Simulation summary

InAlNSb(11-20) surface [P3m1], 7.8 Å film
functional: PET-OMat-S (machine-learned potential)
surface energy per unit area: 0.14 J/m^2

LaAgOS(100) surface [P4/nmm], 16.4 Å film
functional: r2SCAN
surface energy per unit area: 0.97 J/m^2

galena (PbS) [Fm-3m], (001)-oriented surface, 8.9 Å film
functional: PW91
remark: doubtful: it includes the strain energy of another functional's geometry
surface energy per unit area: 0.25 J/m^2

hexagonal ReB2 [P63/mmc], (10-10) surface, 10.1 Å film
functional: r2SCAN+D3(BJ)-ATM
remark: doubtful: it includes the strain energy of another functional's geometry
surface energy per unit area: 3.60 J/m^2

HfO2 [P42/nmc], (100) surface, 5.3 Å film
functional: SevenNet-0 (machine-learned potential)
surface energy per unit area: 1.60 J/m^2

WOS [Cmmm], (100) surface, 6.9 Å film
functional: PBEsol
surface energy per unit area: 0.86 J/m^2

Li5Mg(10-10) surface [P-62m], 13.7 Å film
functional: PBE
remark: doubtful: it includes the strain energy of another functional's geometry
surface energy per unit area: 0.53 J/m^2

C54 TiSi2 [Fddd], (001) surface, 12.8 Å film
functional: PET-MAD-S 1.6 (machine-learned potential)
surface energy per unit area: 1.94 J/m^2

Cd2AsCl(11-20) surface [P3m1], 9.0 Å film
functional: PBE
surface energy per unit area: 0.10 J/m^2

KCdSb(100) surface [P4/nmm], 14.4 Å film
functional: MACE-MPA-0 (machine-learned potential)
surface energy per unit area: 0.37 J/m^2

white tin (Sn), (100)-oriented surface, 8.9 Å film
functional: PET-OMat-S (machine-learned potential)
surface energy per unit area: 0.36 J/m^2
lab value: Sn (I41/amd): mean surface energy = 0.685 J/m² (in Sn vapour, wire stretching)

wurtzite AlP(11-20) surface, 11.6 Å film
functional: PBEsol
surface energy per unit area: 0.90 J/m^2